Computed values

At the r2SCAN shifted to the HSE06 gap level, KGdCu2F8 (I422, #97) shows a direct absorption onset at α = 1 μm⁻¹ of 5.62 eV, a calculated offset of the absorption onset above the band gap of 0.06 eV, a direct absorption onset at α = 10 μm⁻¹ of 5.75 eV, an α_dir(589 nm) of 0.00 per μm and an ideal PCE at 0.5 μm absorber thickness (direct transitions only) of 0.0 %.
According to r2SCAN shifted to the HSE06 gap, MgTaNbO6 (P-31c, #163) has a direct absorption onset at α = 1 μm⁻¹ of 5.07 eV, a calculated offset of the absorption onset above the band gap of 0.27 eV, a direct absorption onset at α = 10 μm⁻¹ of 5.14 eV, an α_dir(589 nm) of 0.00 per μm and an ideal PCE at 0.5 μm absorber thickness (direct transitions only) of 0.0 %.
At the r2SCAN shifted to the HSE06 gap level, K2PbCuF8 (P-1, #2) shows a direct absorption onset at α = 1 μm⁻¹ of 4.65 eV, a calculated offset of the absorption onset above the band gap of 0.74 eV, a direct absorption onset at α = 10 μm⁻¹ of 6.59 eV, an α_dir(589 nm) of 0.00 per μm and an ideal PCE at 0.5 μm absorber thickness (direct transitions only) of 0.0 %.
According to r2SCAN shifted to the HSE06 gap, KTl3F6 (P2_1/c, #14) has a direct absorption onset at α = 1 μm⁻¹ of 4.42 eV, a calculated offset of the absorption onset above the band gap of 0.12 eV, a direct absorption onset at α = 10 μm⁻¹ of 4.57 eV, an α_dir(589 nm) of 0.00 per μm and an ideal PCE at 0.5 μm absorber thickness (direct transitions only) of 0.0 %.
At the r2SCAN shifted to the HSE06 gap level, Na3Ba2NpO6 (C2/m, #12) shows a direct absorption onset at α = 1 μm⁻¹ of 3.03 eV, a calculated offset of the absorption onset above the band gap of 0.05 eV, a direct absorption onset at α = 10 μm⁻¹ of 5.39 eV, an α_dir(589 nm) of 0.00 per μm and an ideal PCE at 0.5 μm absorber thickness (direct transitions only) of 2.9 %.
At the r2SCAN+rVV10 shifted to the HSE06 gap level, Cd3(TeO3)2Br2 (C2/m, #12) shows a direct absorption onset at α = 1 μm⁻¹ of 3.97 eV, a calculated offset of the absorption onset above the band gap of 0.21 eV, a direct absorption onset at α = 10 μm⁻¹ of 4.70 eV, an α_dir(589 nm) of 0.00 per μm and an ideal PCE at 0.5 μm absorber thickness (direct transitions only) of 0.0 %.
At the r2SCAN+rVV10 shifted to the HSE06 gap level, C11H17ClO2 (P-1, #2) shows a direct absorption onset at α = 1 μm⁻¹ of 5.64 eV, a calculated offset of the absorption onset above the band gap of 0.05 eV, a direct absorption onset at α = 10 μm⁻¹ of 5.65 eV, an α_dir(589 nm) of 0.00 per μm and an ideal PCE at 0.5 μm absorber thickness (direct transitions only) of 0.0 %.
At the r2SCAN+U shifted to the HSE06 gap level, Na4FeSbO6 (C2, #5) shows a direct absorption onset at α = 1 μm⁻¹ of 3.94 eV, a calculated offset of the absorption onset above the band gap of 0.23 eV, a direct absorption onset at α = 10 μm⁻¹ of 4.68 eV, an α_dir(589 nm) of 0.00 per μm and an ideal PCE at 0.5 μm absorber thickness (direct transitions only) of 0.1 %.
At the r2SCAN+rVV10 shifted to the HSE06 gap level, CsRb2LiBr4 (Cmcm, #63) shows a direct absorption onset at α = 1 μm⁻¹ of 5.52 eV, a calculated offset of the absorption onset above the band gap of 0.12 eV, a direct absorption onset at α = 10 μm⁻¹ of 6.36 eV, an α_dir(589 nm) of 0.00 per μm and an ideal PCE at 0.5 μm absorber thickness (direct transitions only) of 0.0 %.
At the r2SCAN+rVV10 shifted to the HSE06 gap level, CsSc2Cl7 (P21/m) shows a direct absorption onset at α = 1 μm⁻¹ of 4.83 eV, a calculated offset of the absorption onset above the band gap of 0.14 eV, a direct absorption onset at α = 10 μm⁻¹ of 5.22 eV, an α_dir(589 nm) of 0.00 per μm and an ideal PCE at 0.5 μm absorber thickness (direct transitions only) of 0.0 %.
According to r2SCAN+rVV10 shifted to the HSE06 gap, CsCl4 (P2_1/c, #14) has a direct absorption onset at α = 1 μm⁻¹ of 3.83 eV, a calculated offset of the absorption onset above the band gap of 0.00 eV, a direct absorption onset at α = 10 μm⁻¹ of 3.83 eV, an α_dir(589 nm) of 0.00 per μm and an ideal PCE at 0.5 μm absorber thickness (direct transitions only) of 0.2 %.
At the r2SCAN shifted to the HSE06 gap level, BaZrSi2O7 (P2_1/c, #14) shows a direct absorption onset at α = 1 μm⁻¹ of 6.76 eV, a calculated offset of the absorption onset above the band gap of 0.09 eV, a direct absorption onset at α = 10 μm⁻¹ of 6.92 eV, an α_dir(589 nm) of 0.00 per μm and an ideal PCE at 0.5 μm absorber thickness (direct transitions only) of 0.0 %.
According to r2SCAN+rVV10 shifted to the HSE06 gap, C4H5CdN2O4P (P2_1/c, #14) has a direct absorption onset at α = 1 μm⁻¹ of 4.18 eV, a calculated offset of the absorption onset above the band gap of 0.18 eV, a direct absorption onset at α = 10 μm⁻¹ of 4.91 eV, an α_dir(589 nm) of 0.00 per μm and an ideal PCE at 0.5 μm absorber thickness (direct transitions only) of 0.0 %.
According to r2SCAN shifted to the HSE06 gap, Lu3TaO7 (Pnma) has a direct absorption onset at α = 1 μm⁻¹ of 5.42 eV, a calculated offset of the absorption onset above the band gap of 0.27 eV, a direct absorption onset at α = 10 μm⁻¹ of 5.93 eV, an α_dir(589 nm) of 0.00 per μm and an ideal PCE at 0.5 μm absorber thickness (direct transitions only) of 0.0 %.
At the r2SCAN shifted to the HSE06 gap level, Cs2Cu3PdF12 (R-3m, #166) shows a direct absorption onset at α = 1 μm⁻¹ of 3.01 eV, a calculated offset of the absorption onset above the band gap of 0.02 eV, a direct absorption onset at α = 10 μm⁻¹ of 3.10 eV, an α_dir(589 nm) of 0.00 per μm and an ideal PCE at 0.5 μm absorber thickness (direct transitions only) of 4.5 %.
According to r2SCAN shifted to the HSE06 gap, FrIF6 (R-3, #148) has a direct absorption onset at α = 1 μm⁻¹ of 5.28 eV, a calculated offset of the absorption onset above the band gap of 0.00 eV, a direct absorption onset at α = 10 μm⁻¹ of 5.31 eV, an α_dir(589 nm) of 0.00 per μm and an ideal PCE at 0.5 μm absorber thickness (direct transitions only) of 0.0 %.
According to r2SCAN+U shifted to the HSE06 gap, Li2MnGeO4 (Pmn2_1, #31) has a direct absorption onset at α = 1 μm⁻¹ of 4.15 eV, a calculated offset of the absorption onset above the band gap of 0.17 eV, a direct absorption onset at α = 10 μm⁻¹ of 6.07 eV, an α_dir(589 nm) of 0.00 per μm and an ideal PCE at 0.5 μm absorber thickness (direct transitions only) of 0.0 %.
At the r2SCAN shifted to the HSE06 gap+SOC level, CsRb2PbBr5 (Immm) shows a direct absorption onset at α = 1 μm⁻¹ of 2.84 eV, a calculated offset of the absorption onset above the band gap of 0.08 eV, a direct absorption onset at α = 10 μm⁻¹ of 2.84 eV, an α_dir(589 nm) of 0.00 per μm and an ideal PCE at 0.5 μm absorber thickness (direct transitions only) of 6.1 %.
At the r2SCAN shifted to the HSE06 gap level, LiNbTeO6 (R3) shows a direct absorption onset at α = 1 μm⁻¹ of 4.32 eV, a calculated offset of the absorption onset above the band gap of 0.39 eV, a direct absorption onset at α = 10 μm⁻¹ of 4.79 eV, an α_dir(589 nm) of 0.00 per μm and an ideal PCE at 0.5 μm absorber thickness (direct transitions only) of 0.0 %.
At the r2SCAN shifted to the HSE06 gap level, Tl2PdF6 (P-3m1, #164) shows a direct absorption onset at α = 1 μm⁻¹ of 3.13 eV, a calculated offset of the absorption onset above the band gap of 0.06 eV, a direct absorption onset at α = 10 μm⁻¹ of 3.16 eV, an α_dir(589 nm) of 0.00 per μm and an ideal PCE at 0.5 μm absorber thickness (direct transitions only) of 3.1 %.
According to r2SCAN+rVV10 shifted to the HSE06 gap, C2H2N4O12 (P2_1/c, #14) has a direct absorption onset at α = 1 μm⁻¹ of 5.96 eV, a calculated offset of the absorption onset above the band gap of 0.07 eV, a direct absorption onset at α = 10 μm⁻¹ of 6.10 eV, an α_dir(589 nm) of 0.00 per μm and an ideal PCE at 0.5 μm absorber thickness (direct transitions only) of 0.0 %.
According to r2SCAN+rVV10 shifted to the HSE06 gap, ZnMoO4 (C2/c, #15) has a direct absorption onset at α = 1 μm⁻¹ of 4.22 eV, a calculated offset of the absorption onset above the band gap of 0.14 eV, a direct absorption onset at α = 10 μm⁻¹ of 4.42 eV, an α_dir(589 nm) of 0.00 per μm and an ideal PCE at 0.5 μm absorber thickness (direct transitions only) of 0.0 %.
According to r2SCAN+rVV10 shifted to the HSE06 gap, K2SrI2Br2 (C2/m) has a direct absorption onset at α = 1 μm⁻¹ of 4.99 eV, a calculated offset of the absorption onset above the band gap of 0.33 eV, a direct absorption onset at α = 10 μm⁻¹ of 5.76 eV, an α_dir(589 nm) of 0.00 per μm and an ideal PCE at 0.5 μm absorber thickness (direct transitions only) of 0.0 %.
At the r2SCAN+rVV10 shifted to the HSE06 gap level, MgBr2·9H2O (C2/c, #15) shows a direct absorption onset at α = 1 μm⁻¹ of 5.94 eV, a calculated offset of the absorption onset above the band gap of 0.11 eV, a direct absorption onset at α = 10 μm⁻¹ of 6.66 eV, an α_dir(589 nm) of 0.00 per μm and an ideal PCE at 0.5 μm absorber thickness (direct transitions only) of 0.0 %.